Calculations on interstitial B at the (112)[1-10] symmetric tilt grain boundary in θ-CuAl2 (most stable site, one solute atom per 0.83 nm²) with r2SCAN yield a distance from the B solute to the nearest Al atom of 2.08 angstrom, a distance from the B solute to the nearest Cu atom of 2.24 angstrom, a Q_Bader(B solute) of -2.65 e and a B solute Voronoi volume of 10.4 Å³.

Calculations on interstitial B at the coincidence interface of Al-terminated θ-CuAl2(001) with two sheets of graphene (most stable site, one solute atom per 1.08 nm², matched at 3:20 surface cells, rotated by 15°, graphene strained by 3.5% and -0.4%) with r2SCAN+rVV10 (remark: an idealized interface, with no sites tried inside the graphene) yield a distance from the B solute to the nearest Al atom of 2.08 angstrom, a distance from the B solute to the nearest Cu atom of 2.24 angstrom and a B solute Voronoi volume of 12.5 Å³.

Calculations on interstitial B at the coincidence interface of RuAl(110) with Ti-terminated TiN(111) (site of lowest segregation energy, one solute atom per 1.64 nm², near-coincidence match of 13:21 surface cells, in-plane rotation 11.3°, misfit accommodated by straining TiN 1.7% and -1.2%) with r2SCAN (remark: an idealized interface, with no sites tried inside the TiN) yield a distance from the B solute to the nearest Al atom of 2.05 angstrom, a distance from the B solute to the nearest Ru atom of 2.09 angstrom, a distance from the B solute to the nearest Ti atom of 2.19 angstrom, a Q_Bader(B solute) of -1.79 e, a Hirshfeld magnetic moment of the B solute of 0.00 Bohr magnetons and a B solute Voronoi volume of 9.5 Å³.

With r2SCAN, we obtain for interstitial B at the coincidence interface of Al3Sc(111) with Ta-terminated WC-type TaN(0001) (site of lowest segregation energy, one solute atom per 0.87 nm², near-coincidence match of 1:4 surface cells, in-plane rotation 0°, misfit accommodated by straining TaN -1.6% and -1.6%) (remark: an idealized interface, with no sites tried inside the TaN) a distance from the B solute to the nearest Al atom of 2.10 angstrom, a distance from the B solute to the nearest Ta atom of 2.36 angstrom, a Q_Bader(B solute) of -3.03 e and a B solute Voronoi volume of 11.0 Å³.